Crystal & Symmetry & System & Functional & Remark & Result \\
\hline
α-GaN & - & antisite N on the Ga sublattice (N_Ga), charge 0, C3v symmetry, local vibrational mode: the 4th highest of 4 found about its light atoms, 2-fold degenerate, in a phonon gap & r²SCAN & its lab check passed, but had no case like this; the structure may be metastable in r2SCAN; further local modes may be missing; may depend on the cell's size and k-points & harmonic ¹⁴N → ¹⁵N isotope shift for the defect N atom -3.4 cm-1 \\
orthorhombic Si2N2O & Cmc2_1 & H interstitial defect (H_i), charge +1, C1 symmetry, local vibrational mode: the only one, mainly a stretch of N-H & r²SCAN & - & Δω_harm (H→D at the defect) -880.2 cm-1; harmonic frequency ratio r = ω(H)/ω(D) for deuterium substitution of the defect's hydrogen 1.371; Δω_harm (¹⁴N → ¹⁵N at an N site 1.04 Å from the defect H) -6.8 cm-1 \\
4H-SiC & P63mc & C on Si's site next to F on C's site, 4H polytype, charge -1, Cs symmetry, local vibrational mode: the only one, mostly of atoms other than the defect's C and F, in a phonon gap & r²SCAN & its lab check passed, but had no case like this & harmonic isotope shift ν(¹³C) − ν(¹²C) for substitution of the defect C atom -1.0 cm-1 \\
α-Al2O3 & R-3c & complex formed by a H interstitial defect and an O vacancy (H_i–V_O), charge -3, C1 symmetry, local vibrational mode: the 2nd highest of 3 & r²SCAN & - & Δω_harm (H→D at the defect) -421.1 cm-1; harmonic frequency ratio r = ω(H)/ω(D) for deuterium substitution of the defect's hydrogen 1.381 \\
monoclinic ZrO2 & - & complex formed by a H interstitial defect and Cl on the O site (H_i–Cl_O), charge 0, at a 3-fold site of O, C1 symmetry, local vibrational mode: the highest of 3 & r²SCAN & - & Δω_harm (H→D at the defect) -434.2 cm-1; harmonic frequency ratio r = ω(H)/ω(D) for deuterium substitution of the defect's hydrogen 1.398 \\
beta-Si3N4 & - & complex formed by an O interstitial defect and a Si vacancy (O_i–V_Si), charge +3, C1 symmetry, local vibrational mode: the only one, mostly of atoms other than the defect's O & r²SCAN & - & Δω_harm (¹⁴N → ¹⁵N at an N site 1.39 Å from the defect O) -22.5 cm-1 \\
diamond cubic Si & - & complex formed by an O interstitial defect and Se on a lattice site (O_i–Se_Si), charge +1, Cs symmetry, local vibrational mode: the 2nd highest of 2, mostly of atoms other than the defect's O & r²SCAN & - & isotopic shift in harmonic frequency when the defect's ¹⁶O is replaced by ¹⁸O -3.0 cm-1 \\
2H-AlN & - & complex formed by the N self-interstitial and a H interstitial defect (N_i–H_i), charge -2, Cs symmetry, local vibrational mode: the 4th highest of 4 & r²SCAN & - & harmonic ¹⁴N → ¹⁵N isotope shift for the defect N atom -13.5 cm-1; ¹⁴N → ¹⁵N isotope shift of the harmonic frequency for an N atom 1.55 Å from the defect N atom -13.0 cm-1 \\
diamond-cubic Ge & - & complex formed by Si on a lattice site and N on a lattice site (Si_Ge–N_Ge), at the measured lattice, charge +1, C3v symmetry, local vibrational mode: the 4th highest of 4, shared by the defect's N and Si & r²SCAN & - & isotopic shift Δν in the harmonic approximation (³⁰Si relative to ²⁸Si at the Si atom of the defect) -5.0 cm-1; harmonic ¹⁴N → ¹⁵N isotope shift for the defect N atom -1.5 cm-1 \\
monoclinic HfO2 & P21/c & Si on Hf's site next to Sn on Hf's site, charge -2, C1 symmetry, local vibrational mode: the 3rd highest of 3 & r²SCAN & its lab check passed, but had no case like this; the structure may be metastable in r2SCAN; may lie within the host's longitudinal optical band & isotopic shift Δν in the harmonic approximation (³⁰Si relative to ²⁸Si at the Si atom of the defect) -6.7 cm-1 \\
tetragonal HfSiO4 & I4_1/amd & complex formed by a H interstitial defect and a H interstitial defect (H_i–H_i), charge 0, C2 symmetry, local vibrational mode: the highest of 2, mainly a stretch of H-H & r²SCAN & - & harmonic isotopic wavenumber shift for H → D substitution at both H sites of the defect -1304.2 cm-1; ν(H)/ν(D) (harmonic, H → D at both defect H atoms) 1.414 \\
zinc-blende Si0.5Ge0.5 & - & C interstitial defect (C_i), an ordered alloy, charge 0, C2v symmetry, local vibrational mode: the highest of 3 & r²SCAN & - & harmonic isotope shift ν(¹³C) − ν(¹²C) for substitution of the defect C atom -31.7 cm-1 \\